| crystal | system | theory | remark | adsorption energy difference from the bare surface (positive if weaker) [eV] |
|---|---|---|---|---|
| N_ad on acac/Ru(0001) with an acac areal density of 2.5 nm⁻² | 1.59 nm² cell, acac: acetylacetonate | r2SCAN+rVV10//rev-vdW-DF2 | the same calculation in rev-vdW-DF2 missed its lab check on clean surfaces; the clean surface's cell may differ in width | 0.30 |